Calculated properties

With GGA-PBEsol, we obtain for S replacing Cu at the (112)[1-10] STGB in θ-CuAl2 (one solute atom per 0.83 nm²) (remark: not checked against measurements; the solute relaxes over 1 Å off that site) a segregation energy from its most stable form, off the lattice sites beside an empty Cu site, in bulk CuAl2 (negative if bound) (most stable site) of -1.15 eV.
With rev-vdW-DF2, we obtain for an ordered monolayer of the thiol C7H8S (R-SH → RS* + H*, R = benzyl, H* on a surface anion) on unfunctionalized AlN(10-10) (3.24 molecules per nm², 1 per cell) (remark: this kind of calculation missed its lab check; such tilts were far too large) a chain tilt angle from the surface normal of 41 degrees.